At the PET-MAD (a learned potential) level, Si hopping along Si⁰-Si²⁺-O at a rough Si(001)/SiO2 interface (entry 27: Si-Si 2.45 Å, Si-O-Si 142°) shows a formation energy (reference: atom in c-Si) of 3.02 eV and a reaction energy ΔE for the diffusion step of -0.676 eV.

According to PET-MAD (a learned potential), oxygen on a monolayer of Al on W(110) at -4.9% strain has an adsorption energy E$_{ads}$ of O at 1/4 monolayer of -5.15 eV, an O adsorption energy (θ = 1/4 → 1/2 ML) of -4.89 eV, an adsorption energy of oxygen on increasing the coverage from 1/2 to 1 ML of -5.87 eV and an O–surface stretching frequency at 1/4 ML of 409 1/cm.

According to r2SCAN (PySCF), the insertion reaction of Si(OH)$_2$ with the H$_3$Si–SiH$_3$ σ bond has an insertion activation energy ΔE‡ of 90.90 kJ/mol, a reaction energy E$_{rxn}$ of -116.11 kJ/mol and an attacker singlet/triplet gap of 236.98 kJ/mol.

At the HSE06 level, the phosphorus hop from Si(III) to Si(IV) across oxygen bridge 1 (Si–O–Si angle 115°) in an amorphous SiO$_2$ network with a single oxygen vacancy shows a formation energy (reference: atom in c-Si) of 2.32 eV, a reaction energy ΔE for the diffusion step of 0.247 eV and an E$_{mig}$ of 1.61 eV.

At the kinetic Monte Carlo on r2SCAN (our DFT code) level, oxygen on a monolayer of Pt on Ru(0001), after 3 L of O2 at 350 K shows an O coverage of 0.00 ML.

At the a tunnelling model on r2SCAN (VASP, unrelaxed, k points: 4) level, the Ga-for-Si substitution in layer 4 of a-Ti$_{0.33}$(Si,Ge)0.67/Si$_{0.5}$Ge$_{0.5}$ interface sample 2 (site 1, NN: 1 Ge + 3 Si) shows a log₁₀(ρ$_c$ in Ω·cm²) of -9.41.

At the HSE06 level, S migration along Si³⁺–O–Si⁴⁺ in model C of the Si(110)/SiO$_2$ interface (across site 12, Si–O–Si bond angle 136°) under a strain of -0.1% shows a formation energy (reference: atom in c-Si) of 2.90 eV, a reaction energy ΔE for the diffusion step of -0.105 eV and an E$_{mig}$ of 0.868 eV.

According to a tunnelling model on HSE06+SOC, an amorphous Ti$_{0.50}$(Si,Ge)0.50 contact to Si$_{0.5}$Ge$_{0.5}$ (sample 11) with one Ge atom in the film (site 3, coordinated to 1 Ti and 3 Ge) replaced by As has a log₁₀(ρ$_c$ in Ω·cm²) of -8.54.

According to PET-MAD (a learned potential), O hopping along Ge(for Si³⁺)-CH2(for O)-Si⁴⁺ in amorphous SiO2 with an oxygen vacancy (across 42: Si-O-Si 155°) at +4.0% strain has a reaction energy ΔE for the diffusion step of -0.693 eV and an E$_{mig}$ of 1.30 eV.

At the r2SCAN (VASP, relaxed) level, a-Ti$_{0.50}$Si$_{0.50}$/Si interface model 14 with B_Si in plane 2 (site 1, 4 Si in the first shell) shows a ΔE$_{seg}$ (bulk reference) of -0.651 eV, an n-SBH change of 0.161 eV and an extra volume due to the impurity atom of -5.61 Å³.

According to a tunnelling model on HSE06 (our DFT code, unrelaxed), the P-for-Si substitution in layer 5 of a-Ti$_{0.33}$(Si,Ge)0.67/Si$_{0.5}$Ge$_{0.5}$ interface sample 2 (site 1, NN: 2 Ge + 2 Si) has a log₁₀(ρ$_c$ in Ω·cm²) of -9.38.

According to a tunnelling model on HSE06+SOC, silicon contacted by amorphous Ti$_{0.50}$Si$_{0.50}$ (wide sample 1) with P in place of Si at site 1 of plane 3 (4 neighboring Si atoms) has a log₁₀(ρ$_c$ in Ω·cm²) of -9.36.

According to LDA (SIESTA, on a learned potential's structure, single-ζ), a Σ11(113) grain boundary in Cu with C in hole 1 and C for its roomy atom and its tight atom taken out, in a 3-fold cell has a specific GB resistivity γ of 0.7585 fΩ m².

At the PET-MAD (a learned potential) level, oxygen on +2.7%-strained Pt_ML/Ir/Os(0001) shows an adsorption energy E$_{ads}$ of O at 1/4 monolayer of -1.99 eV, an O adsorption energy (θ = 1/4 → 1/2 ML) of -1.38 eV, an adsorption energy of oxygen on increasing the coverage from 1/2 to 1 ML of -0.308 eV and an O–surface stretching frequency at 1/4 ML of 439 1/cm.

At the PET-MAD (a learned potential, unrelaxed) level, a-Mo$_{0.33}$Si$_{0.67}$/Si interface model 1 with As_Si in plane 5 (site 1, 4 Si in the first shell) shows a ΔE$_{seg}$ (bulk reference) of 0.0324 eV.

According to HSE06, the hydrogen hop along the Si¹⁺–O–Si⁴⁺ bridge in model D of the interface between silicon (110) and SiO$_2$ (crossing path 16, Si–O–Si bond angle of 140°) has a formation energy (reference: atom in c-Si) of -0.0925 eV, a reaction energy ΔE for the diffusion step of 0.226 eV and an E$_{mig}$ of 1.00 eV.